First-principles data

HISS+SOC predicts that AgCu (P4/mmm) has a calculated energy band gap of 0.00 eV.
MACE-MPA-0 (machine-learned potential) predicts that HgZn4Te5 (R3m) (+3% uniaxial strain along [1-100]) (remark: without LO-TO splitting) has a maximum zone-center phonon frequency (no LO-TO splitting) of 177 1/cm.
r²SCAN+SOC gives Ca2AuMg (P4/mmm) a DOS within ~0.2 eV of EF of 0.681 states/eV per atom and an average electron speed at the Fermi level of 4.927 10⁵ m/s.
r²SCANh predicts that lithium niobite (P63/mmc) (-3% [11-20] uniaxial strain, lateral dimensions fixed) has a calculated energy band gap of 2.26 eV.
DFT-HSE06 gives Ca3SbIBr2 (P4/mmm) a second-order elastic constant C13 of 10.99 GPa, a second-order elastic constant C33 of 75.17 GPa, a second-order elastic constant C44 of 15.05 GPa, a Voigt-Reuss-Hill Poisson ratio ν_VRH of 0.235, a polycrystalline P-wave velocity of 3.936 km/s and a transverse acoustic velocity vT in polycrystalline form of 2.316 km/s.
DFT-r2SCAN gives Ta3Pd2Zn (P4mm) a crystal density of 14.17 g/cm^3, an avg. NN distance rNN of 2.766 Å, a lattice parameter a of 2.833 Å, a lattice parameter c of 11.99 Å and a d_avg (Ta site to first-shell neighbours) of 2.994 Å.
SevenNet-0 (machine-learned potential) predicts that NiZnSi (P42/mmc) has an atomic volume of 14.2 Å3/atom.
DFT-HSE06 predicts that Fe3GaAl2 (P4/mmm) (remark: doubtful: it relaxed to a cell whose proportions differ from the given one's by over 8%) has a formation enthalpy of -0.11 eV per atom.
rVV10 predicts that 1T-niobium ditelluride (uniaxial strain ∥ [1-100]: -1.5%) has a DOS within ~0.2 eV of EF of 0.716 states/eV per atom, an average electron speed at the Fermi level of 4.135 10⁵ m/s, a strain energy per atom of 1.559 meV per atom and a uniaxial normal stress (compression negative) of -1.238 GPa.
DFT-r2SCAN gives InAsSSe3 (P1) a directionally averaged hole effective mass (harmonic mean) of 0.818 m_e.
DFT-HSE06 gives K2MgH3F (Immm) (at a pressure of 6 GPa) a calculated energy band gap of 4.98 eV.
PET-MAD-S 1.6 (machine-learned potential) predicts that KF3 (R-3m) has an atomic volume of 14.7 Å3/atom.
mBJ gives Ba2ScVO6 (Fm-3m) (remark: doubtful) a directionally averaged hole effective mass (harmonic mean) of 1.611 m_e.
DFT-PBEsol gives Sc2CoGa (P4/mmm) a crystal density of 5.513 g/cm^3, an avg. NN distance rNN of 2.735 Å and an average distance d_avg from Ga to the 12 nearest atoms of 2.965 Å.
DFT-PBEsol predicts that K2LiAs (R3m) (remark: doubtful) has a lattice parameter c of 17.73 Å.
rVV10 predicts that Pb2CdI6 (P-31m) has a calculated min. direct gap of 2.312 eV.
r²SCAN+rVV10 predicts that RhNiCu2 (Pmm2) has a net spin moment of 0.36 μB per atom.
DFT-HSE06 predicts that ScMoSnN (P63mc) (remark: doubtful: it includes the strain energy of another functional's geometry) has a formation enthalpy of -0.73 eV per atom.
DFT-HSE06 predicts that dimolybdenum nitride (P-31m) (constrained to the Ta2N lattice) has a calculated energy band gap of 0.00 eV. In the lab, unstrained Mo2N (phase not stated) shows a band gap of 0 eV (a metal, no gap).
r²SCAN-L gives Sr4ZnAu (P4/mmm) a DOS within ~0.2 eV of EF of 1.409 states/eV per atom.
DFT-r2SCAN gives NbCuNi6 (Cmmm) a maximum distance from Cu to its first-shell neighbors of 2.552 Å.
DFT-PBEsol gives NiSn2Pb2 (Immm) an atomic volume of 25.2 Å3/atom.
DFT-HSE06 predicts that CaSnF6 (P312) (at a pressure of 4 GPa) has a calculated min. direct gap of 8.174 eV.
DFT-HSE06 gives IrPt3 (Pm-3m) (remark: doubtful: it includes the strain energy of another functional's geometry) a formation enthalpy of 0.09 eV per atom.
DFT-r2SCAN predicts that Pd6AgAu3In2 (Cm) has a bulk elastic modulus of 153 GPa.
DFT-PBEsol predicts that ZrSn (P4/mmm) has a DOS within ~0.2 eV of EF of 0.530 states/eV per atom, a Drude ħω_p (rms average over x, y and z) of 5.292 eV, an ωp (basal plane) of 5.658 eV, a Drude ħω_p (c-axis component) of 4.470 eV, a ρ0λ averaged over transport directions of 12.69 10⁻¹⁶ Ω m² and a (ρλ)_ab of 11.38 10⁻¹⁶ Ω m².
DFT-PBEsol predicts that CaInAlGe2 (P3m1) (remark: doubtful) has an ωp (basal plane) of 2.515 eV.
PET-OMAD-S+D3(BJ) (machine-learned potential) predicts that Au2ZnSiS4 (Pmn21) has an atomic volume of 19.1 Å3/atom.
DFT (LDA) predicts that VTaC2 (P4mm) (remark: doubtful: it includes the strain energy of another functional's geometry) has a formation enthalpy of -0.54 eV per atom.
mBEEF gives KHg2AlS4 (I222) (at a pressure of 1 GPa) an atomic volume of 26.3 Å3/atom.
r²SCAN+D3(BJ) gives HfPtSe3Te (P3m1) (+1.5% biaxial (0001) strain at constant perpendicular cell length) a min. optical phonon freq. at Γ (imag. as negative) of 19.91 1/cm.
BLYP predicts that SrCaIn4O8 (F-43m) has a mean high-frequency relative permittivity of 3.921, a directionally averaged long-wavelength refractive index of 1.980 and an extraordinary minus ordinary refractive index of 0.000.